Calculated properties

| formula | system | theory | remark | result |
|---|---|---|---|---|
| clean Pt(111) | surface Pt atom (bonded to H and 9 Pt; level with the adsorbate-free surface's top heavy atom; one of 3 alike) beside the adsorbed product of the step Et* → CH2=CH2* + H* (earlier: Et is adsorbed alone), coverage 0.94 per nm² | r2SCAN ΔSCF on r2SCAN+rVV10 geometries | the program warned about the relaxation's electronic state; the product may have lower forms | EB(Pt 4f7/2) (EF = 0, calibrated to one experimental line) 70.87 eV; ΔBE(Pt 4f7/2) vs. the substrate peak -0.20 eV; Pt 4f7/2 initial-state shift vs. the substrate line -0.40 eV; final-state contribution to the Pt 4f7/2 core-level shift relative to the substrate peak 0.20 eV |
| surface-hydroxylated m-ZrO₂(1̄11) (4.5 OH_br/nm²) | Pt atom (bonded to 8 C) of intact adsorbed Pt(MeCp)Me3, coverage 0.75 per nm² | r2SCAN ΔSCF on r2SCAN+rVV10 geometries | its lab check passed, but had no case like this; its calibration, in a metal, may not carry over; less sure for a transition metal in a compound | EB(Pt 4f7/2) (adsorbate-free surface E_vac = 0, calibrated to one experimental line) 78.37 eV |
| bare (100)-oriented germanium surface with asymmetric dimers in a primitive (2×2) pattern | Pt atom (bonded to 4 C, and to 2 Ge of the surface) of intact adsorbed Pt(MeCp)Me3, coverage 0.78 per nm² | HSE06 ΔSCF on r2SCAN+rVV10 geometries | its lab check passed, but had no case like this; partly dissociated, with a bond stretched by over 18%; its calibration, in a metal, may not carry over; at best metastable, as a reacted form is lower; less sure for a transition metal in a compound | EB(Pt 4f7/2) (adsorbate-free surface E_vac = 0, calibrated to one experimental line) 77.65 eV |